DFT results

DFT-PBEsol run on orthorhombic Co-Cu-Ag compound Co7Cu2Ag (Amm2) finished: net spin moment = 1.11 Bohr magnetons per atom
v2-sregTM run on tetragonal Ta-Al compound Ta2Al(001) surface (I41/amd), 12.9 Å slab finished: work function Φ = 4.59 eV
HISS run on rhombohedral Ca-Mn-Rh compound Ca2MnRh3 (R-3m), neutral manganese vacancy defect, 36-atom host supercell finished: DOS within ~0.4 eV of EF = 0.295 states/eV per atom, spin polarization near EF = 9.88 %, total spin magnetic moment of the cell = 3.474 Bohr magnetons, highest spin moment of any atom = 4.205 Bohr magnetons
DFT-PBEsol run on tetragonal Ru-Co-Al compound RuCoAl2 (P4/mmm) finished: mean atomic volume = 12.3 Å³ per atom